Calculated properties

Task: estimate the r²SCAN+rVV10 result for polar orthorhombic (space group No. 29) HfO₂ co-substituted with La (3.12% of cation sites) and Gd (3.12% of cation sites) plus compensating O-site vacancies (1.56% of O sites) (stress-free, one quasi-random Hf30LaGdO63 cell).
Answer: calculated density 10.284 g/cc and effective polar optical phonon frequency 301 cm^-1

Q: What does DFT (PBEsol) give for hydrogen atoms inserted at random interstitial positions in Cu [Fm-3m] (2.9 per 100 lattice sites)?
A: The theoretical density is 9.28 g/cc and the relative volume difference from the pristine crystal with the same number of sites (uncertain by 0.5 percentage points or more) is 1.0 %.

Task: estimate the DFT (PBEsol) result for randomly placed Hf atoms on Si sites in HfSi [Pnma] (6.2 per 100 lattice sites, or 12% of the Si sites).
Answer: theoretical density 10.7 g/cc and relative volume difference from the pristine crystal with the same number of sites (uncertain by 0.5 percentage points or more) 4.6 %

Task: estimate the r²SCAN+rVV10 result for tetragonal (P42/nmc) Hf₀.₅Zr₀.₅O₂ doped with 6.25 at.% Ce (cation basis) (clamped to the polar phase's (111) plane at -1% biaxial strain, in its own lowest orientation, one quasi-random Hf15Zr15Ce2O64 cell).
Answer: calculated density 8.270 g/cc and effective polar optical phonon frequency 155 cm^-1